According to r2SCAN+rVV10, the etch step (*O)2SiF2 + HF(g) → (*O)SiF3 + *OH (HF breaking the Si-O back bond, with a neighbouring group of the surface as the proton's relay; once the site has reacted with 1 HF) on α-cristobalite SiO2(101) with 4.9 single silanols per nm² (1.63 nm² cell) has a Si-F distance of the newly formed bond in the product of 1.57 Å, a length of the new O-H bond in the product (shorter of two) of 0.96 Å and a length of the new O-H bond in the product (longer of two) of 0.97 Å.
According to r2SCAN+rVV10, the etch step (*Si)3Si• + HF(g) → (*Si)3SiF + H(g) (the dangling bond taking F from HF) on Si(111), with one F on each top Si atom (1.15 nm² cell) has a Si-F distance of the newly formed bond in the product of 1.60 Å.